DFT results

PBEsol gives the point defect Au_{Pd} in Pd₂AgSn (No. 123) (1 out of 16) a unit cell dimension a of 4.189 angstrom, a lattice parameter c of 3.754 angstrom, an average distance from the impurity site to the 12 nearest atoms of 2.882 angstrom and a relative variation of the volume per atom of 0.774 %. HSE06 gives the point defect Ge_{Bi} in BiAlF₆ (No. 148) (1 out of 4) a calculated largest energy gap near the Fermi level of 2.960 eV, a calculated energy separation between the highest filled and lowest empty states of 1.849 eV, a total magnetization of the cell of 1 Bohr magnetons and a largest local spin magnetic moment μ_spin of 0.357 Bohr magnetons. SevenNet-0 (machine-learned potential) predicts that the (11-20) surface of Ag4CuIn3 (P3m1) (6.1 Å film) has a surface energy σ of 0.45 J m-2. r2SCAN+D4 gives the neutral point defect V_{P} (4-fold site) in Na₃Ca₃InP₄ (No. 186) (44 atoms/cell) (remark: doubtful: the moment doesn't fit the electron count, so bands are partly filled on this k-mesh) a total magnetization of the cell of 0.775 Bohr magnetons and a largest local spin magnetic moment μ_spin of 0.032 Bohr magnetons. PET-OMat-S (machine-learned potential) gives the neutral point defect Nb_{Ta} (site 2 of 2) in TaNb₂CN₂ (No. 156) (48-atom supercell, elemental reference states) an energy of formation of 0.12 eV. PBEsol predicts that the neutral point defect V_{Ba} in NaBaBO₃ (No. 12) (48 atoms/cell) has a calculated largest energy gap near the Fermi level of 3.929 eV and a calculated energy separation between the highest filled and lowest empty states of 0.000 eV. PBEsol+DMFT predicts that vanadium replacing chromium in Ta₃CrC₄ (No. 123) (1 out of 4) has a maximum long-time d-shell magnetic moment in the paramagnetic phase of 1.586 Bohr magnetons and a maximum short-time (τ = 0) d-shell moment of 2.369 Bohr magnetons. HSEsol gives Cd₂SeTe (110) (No. 122) (film 8.9 angstroms in thickness) an ionization potential of 6.04 eV. PBEsol gives Zr₆CO₂ (No. 162) a density of electronic states g(E) within roughly 0.4 eV on either side of the Fermi level of 0.852 states/eV per atom, a G_VRH of 69.62 GPa, a Hill-averaged Young's modulus of 183.8 GPa, an elastic stiffness c11 of 279.2 GPa, an elastic stiffness c12 of 120.6 GPa and an elastic stiffness c13 of 111.8 GPa. HISS predicts that a nanosheet of vanadium(IV) selenide (No. 160) (1 monolayer) has an electron affinity of 5.63 eV. PBEsol predicts that vanadium replacing manganese in MnFePtNi₅ (No. 47) (1 out of 4) has a substitution energy of -0.50 eV. HSE06 gives MnFe₄Pt₄Ni (No. 99) (remark: not the ground state; doubtful: the cell isn't fully relaxed) a density of electronic states g(E) within roughly 0.4 eV on either side of the Fermi level of 0.358 states/eV per atom, a degree of spin polarisation around E_F of -42.89 % and a largest local spin magnetic moment μ_spin of 4.194 Bohr magnetons. OFR2 gives the neutral point defect V_{Cd} (site 1 of 2) in Mg₂Cd₃S₅ (No. 44) (30-atom supercell, elemental reference states) (remark: doubtful: it includes the strain energy of another functional's geometry) an energy of formation of 4.44 eV. LDA+U gives the point defect Ca_{Y} in delafossite YCuO₂ (No. 166) (1 out of 7) a total magnetization of the cell of 1 Bohr magnetons and a largest local spin magnetic moment μ_spin of 0.130 Bohr magnetons. HSE06 predicts that the point defect In_{Sn} in CaSn₂S₃ (No. 139) (1 out of 10) has a calculated energy separation between the highest filled and lowest empty states of 0.000 eV. PET-MAD-S 1.6 (machine-learned potential) predicts that Cd substituting for Al (site 1 of 3) in TiAl2 (Cmmm) (1 in 24) has a substitution energy of 1.03 eV. r2SCAN+D3(BJ) predicts that a sheet of HfZr2TiS8 (Pm) (1 layer) has a calculated smallest direct gap of 0.988 eV. r2SCAN gives MnCoFe₂Pt₄Pd₂Ni₂ (No. 6) a density of electronic states g(E) within roughly 0.4 eV on either side of the Fermi level of 0.711 states/eV per atom, a degree of spin polarisation around E_F of -48.07 % and a largest local spin magnetic moment μ_spin of 3.880 Bohr magnetons. PBEsol predicts that VCr6 (C2/m) has a calculated VBM–CBM gap of 0.00 eV. PBEsol gives the neutral point defect V_{Ga} in BaAu₂AgGa (No. 119) (25-atom supercell, elemental reference states) an energy of formation of 1.03 eV. GAM gives the point defect Si_{Al} in In₃AlAs₂Sb₂ (No. 5) (1 out of 5) (remark: doubtful) a substitution energy of -0.09 eV. PET-OMat-S (machine-learned potential) predicts that Ni3Cd4 (I4/mmm) has a compression modulus of 91 GPa. r2SCAN+SOC gives the neutral point defect Nbᵢ in TaNbC₂ (No. 187) (32-atom supercell, elemental reference states) (remark: doubtful: it includes the strain energy of another functional's geometry) an energy of formation of 4.68 eV. HISS gives a slab model of the (100) surface of CaMgGa₂Al (film thickness ~11 Å) a density of electronic states g(E) within roughly 0.2 eV on either side of the Fermi level of 0.303 states/eV per atom. HSE06 predicts that ScSbO₄ (001) (No. 14) (film 7.9 angstroms in thickness) has an ionization potential of 7.83 eV. PBEsol gives TbTi2Ga4 (I4/mmm) a formation energy from the elements of -0.58 eV/atom. r2SCAN predicts that the point defect Ge_{C} (site 1 of 2) in ZrTa₄C₃ (No. 194) (16.7% Ge substitution) has a density of electronic states g(E) within roughly 0.4 eV on either side of the Fermi level of 0.558 states/eV per atom. r2SCAN+SOC gives Hf₅ScAu₈ (No. 38) (remark: doubtful: it includes the strain energy of another functional's geometry) a formation energy from the elements of -0.63 eV/atom. HSE06 predicts that the point defect In_{Cu} (site 2 of 2) in SrCaCu₂F₈ (No. 82) (1 out of 8) (remark: doubtful) has a calculated largest energy gap near the Fermi level of 1.774 eV. TM predicts that Ca₂Rh (100) (No. 140) (film 10.4 angstroms in thickness) has a density of electronic states g(E) within roughly 0.2 eV on either side of the Fermi level of 0.558 states/eV per atom. HSE12 predicts that LaAuAgGe₂ (No. 119) has an elastic stiffness c33 of 152.9 GPa, an elastic stiffness c44 of 65.20 GPa and a ν (Hill average) of 0.270. r2SCAN gives the (010) surface of Si3C2Ge (Cm) (7.8 Å film) a calculated VBM–CBM gap of 0.00 eV.